formula & symmetry & system & theory & remark & substitution energy E$_{sub}$ [eV] \\
\hline
La$_3$TiSb$_5$ & No. 193 & substitutional Hf on the Ti site, sublattice concentration 1/4 & SevenNet-l3i5 (machine-learned potential) & - & -0.20 \\
V4GaC2 & Cmcm & In substituting for Ga, 1 in 6 & HSE06 & doubtful: it includes the strain energy of another functional's geometry & 1.76 \\
Pt$_4$S$_3$Se$_3$Te$_2$ & No. 1 & substitutional As on the Te site (site 1 of 2), sublattice concentration 1/4 & HSE06+D3(BJ) & - & 0.31 \\
BeCdSe$_2$ & No. 33 & substitutional I on the Se site (site 1 of 2), sublattice concentration 1/16 & PBEsol & - & 1.98 \\
ZrSnS3Se & C2/m & In substituting for Sn (next to 4 S and 2 Se), 1 in 4 & PBEsol & - & 0.38 \\
wurtzite-stannite copper zinc germanium sulfide & - & substitutional Pt on the Cu site, sublattice concentration 1/8 & HSE06 & doubtful: it includes the strain energy of another functional's geometry & 1.65 \\
RhPt$_3$Zn$_4$ & No. 123 & substitutional Ga on the Zn site, sublattice concentration 1/16 & PET-OMat-S (machine-learned potential) & - & -0.34 \\
Nb$_2$W$_2$Ge$_3$Si$_5$ & No. 25 & substitutional Sb on the Ge site (site 2 of 3), sublattice concentration 1/6 & PBEsol & - & 0.97 \\